formula  symmetry  case  theory  remark  result
Hf2Zr4C3N3  C2/m  -  PBE  -  N(E) within ~0.4 eV of E_F 0.259 states/eV per atom
cubic CuO4Rh2  -  -  LDA  doubtful  N(E) within ~0.4 eV of E_F 0.663 states/eV per atom; spin polarization near E_F -12.35 %
Fe3Ge  Pm-3m  neutral N(i) center, 32-atom simulation cell  PBEsol  -  N(E) within ~0.4 eV of E_F 0.994 states/eV per atom; spin polarization near E_F -45.63 %; net μ_spin per cell 44.16 Bohr magnetons; largest single-site spin moment (m_max) 2.146 Bohr magnetons
PdPtTe4  C2/m  -  SevenNet-l3i5 (machine-learned potential)  -  ΔE_f -0.39 eV per atom
Al2Ga2O8Sn  C2/m  Cl(O) center (site 2 of 4), x_Cl = 2.5%  r²SCAN+D3(BJ)  -  calculated widest gap in the density of states around E_F 3.512 eV; calculated E_LUMO − E_HOMO 0.000 eV
Ga2In2SSe3  P3m1  Pb(In) center (next to 1 Ga and 3 S), x_Pb = 25%  PBE+D3(BJ)  -  average of the 4 shortest interatomic distances from the doping site 2.817 angstrom; atomic volume change ΔΩ/Ω_0 0.176 %
(010) CdSb surface  Pbca  8.3 Å thin film  TPSS  -  ionization potential 4.46 eV
(001) cubic Si2Sr surface  -  8.1 Å thin film  PBE  -  workfunction 3.58 eV
HfS2Se2Zr  P3m1  In(Hf) center, 11.1% In doping, +2.4% biaxial strain in the (0001) plane  PBE+D3(BJ)  -  lattice parameter along the a axis 3.759 angstrom; lattice parameter c 11.66 angstrom; average of the 6 shortest interatomic distances from the doping site 2.720 angstrom; atomic volume change ΔΩ/Ω_0 -0.305 %
SnTe4Ti  Imma  -  AM05  doubtful: it includes the strain energy of another functional's geometry  ΔE_f -0.37 eV per atom
(100) ordered W0.5Mo1.5N surface  Imm2  6.3 Å thin film  MACE-MPA-0 (machine-learned potential)  -  E_surf 2.06 J/m²
ordered TiSi0.5Ge0.5  P2/m  neutral Va(Si) center, 24-atom simulation cell, with respect to the elemental phases  PBEsol  doubtful: it includes the strain energy of another functional's geometry  ΔE_f 2.36 eV
(010) GeSi5 surface  Imm2  5.8 Å slab, dangling bonds saturated with H  LDA  doubtful: it includes the strain energy of another functional's geometry  excess energy per unit surface area vs. the bulk and free H2 molecules 0.112 J/m²
Ag2O6SbTa  R-3  -  PBE  -  mean electronic dielectric constant ε_∞ 5.868; isotropically averaged refractive index n(λ → ∞) 2.422
Hf2SnS6  C2/m  sheet, 1 layer  PBE+D3(BJ)  -  ⟨d_NN⟩ 2.523 angstrom; distance between the outermost atomic planes 3.129 angstrom; lattice parameter along the a axis 3.622 angstrom; length of lattice vector b 18.96 angstrom
Li9Al4  P-1  -  LDA  -  N(E) within ~0.4 eV of E_F 0.265 states/eV per atom